Simulation summary

Pd$_{2}$Si(10−11) (Fe2P type)–Sb(0001) interface
functional: r²SCAN+rVV10
interfacial work of separation: 1.18 J/m²
adhesion energy W$_{ad}$ (capped at twice the metal's surface energy): 0.60 J/m²
contact angle: 0 deg
vertical distance across the interface: 1.65 Å

ZnCr$_{2}$O$_{4}$(111) [Fd-3m]/Sc$_{2}$O$_{2}$S(0001) [P6$_{3}$/mmc] interface
functional: r²SCAN+rVV10
interfacial work of separation: 1.04 J/m²
shortest interfacial contact distance: 1.89 Å
interface dipole Δ: 0.90 eV

Cu(100) [Fm-3m]/BaCu$_{2}$O$_{2}$(001) [I4$_{1}$/amd] interface
functional: r²SCAN+rVV10
remark: this method failed a lab check: work of separation
interfacial work of separation: 1.44 J/m²

Nb$_{2}$Se(100) [C2/m]/Se(10-10) [P3$_{1}$21] interface
functional: r²SCAN+rVV10
remark: this method failed a lab check: work of separation
interfacial work of separation: 1.76 J/m²

Bi$_{2}$MgO$_{6}$(101) [P4$_{2}$/mnm]/Zn$_{2}$PN$_{3}$(100) [Cmc2$_{1}$] interface
functional: r²SCAN+rVV10
interfacial work of separation: 2.19 J/m²
shortest interfacial contact distance: 1.87 Å
interface dipole Δ: 1.01 eV

P4/mmm MnPt(110) on P-3m1 PtSe2(0001)
functional: r²SCAN+rVV10
interfacial work of separation: 1.48 J/m²
shortest interfacial contact distance: 2.44 Å
ΔΦ (MnPt relative to PtSe$_{2}$): -0.35 eV

W(110) [Im-3m]/PbTiO$_{3}$(100) [P4mm] interface
functional: r²SCAN+rVV10
remark: this method failed a lab check: work of separation
interfacial work of separation: 2.25 J/m²

TaB(111) (CrB type)–NiAl(110) interface
functional: r²SCAN+rVV10
interfacial work of separation: 3.74 J/m²
adhesion energy W$_{ad}$ (capped at twice the metal's surface energy): 3.74 J/m²
contact angle: 30 deg
vertical distance across the interface: 1.70 Å

Pt$_{2}$Si$_{3}$(0001) [P6$_{3}$/mmc]/CoPt(100) [P4/mmm] interface
functional: r²SCAN+rVV10
interfacial work of separation: 4.31 J/m²
shortest interfacial contact distance: 2.29 Å
ΔΦ (Pt$_{2}$Si$_{3}$ relative to CoPt): -0.62 eV

PdCoO$_{2}$(01-15) [R-3m]/LaOF(101) [P4/nmm] interface
functional: r²SCAN+rVV10
remark: this method failed a lab check: work of separation
interfacial work of separation: 1.31 J/m²

SnO$_{2}$(110) (rutile type)–Pd(001) interface
functional: r²SCAN+rVV10
remark: this method failed a lab check: a work of adhesion's change between two substrates
interfacial work of separation: 1.71 J/m²
adhesion energy W$_{ad}$ (capped at twice the metal's surface energy): 1.71 J/m²
contact angle: 101 deg

Ge$_{2}$Sb$_{2}$Te$_{5}$(0001) [P-3m1]/GaSe(0001) [P6$_{3}$/mmc] interface
functional: r²SCAN+rVV10
interfacial work of separation: 0.22 J/m²
shortest interfacial contact distance: 3.74 Å
interface dipole Δ: 0.07 eV

C2/m NbSb2(10-1) on I41/amd SrCu2O2(100)
functional: r²SCAN+rVV10
remark: this method failed a lab check: work of separation
interfacial work of separation: 0.83 J/m²

AuSn$_{4}$(110) [Ccce]/Nb$_{2}$Se$_{3}$(10-1) [P2$_{1}$/m] interface
functional: r²SCAN+rVV10
interfacial work of separation: 0.58 J/m²
shortest interfacial contact distance: 2.84 Å
ΔΦ (AuSn$_{4}$ relative to Nb$_{2}$Se$_{3}$): -0.49 eV

Al$_{2}$Ge$_{2}$O$_{7}$(100) [C2/c]/Lu$_{2}$SiO$_{5}$(11-1) [C2/c] interface
functional: r²SCAN+rVV10
interfacial work of separation: 1.39 J/m²
shortest interfacial contact distance: 1.73 Å
interface dipole Δ: 1.14 eV

Li$_{2}$O(111) (antifluorite type)–Bi(0001) interface
functional: r²SCAN+rVV10
remark: this method failed a lab check: a work of adhesion's change between two substrates
interfacial work of separation: 0.29 J/m²
adhesion energy W$_{ad}$ (capped at twice the metal's surface energy): 0.29 J/m²
contact angle: 94 deg